Calculated properties

B2GP-PLYP-D3(BJ)//ωB97X-D3(BJ) run on removal of the hexamethyldisilazide ligand from InCl2(hmds) in the gas phase, leaving InCl2, hmds: bis(trimethylsilyl)amido (remark: not checked against measurements) finished: BDE(0 K) = 3.49 eV
PBEsol on r²SCAN+rVV10 geometries run on short-circuited Ir/o-Hf0.5Zr0.5O2/Ir heterostructure (polar Pca2_1 phase, all layers (111)-oriented), 6 cation planes thick, ordered alloy, fcc Ir strained to fit the film, abrupt single-domain model, polarization counted from cubic fluorite, with 1/2 H added for each outermost cation at its top interface, polarized toward the top interface (remark: the same calculation in HSE06 missed its lab check) finished: electron barrier height for polarization directed away from the interface = 1.80 eV, n-type Schottky barrier with polarisation pointing towards the interface = 1.71 eV, hole SBH at the interface on the tail side of the polarization vector = 2.23 eV, hole injection barrier at the electrode to which the polarization points = 2.32 eV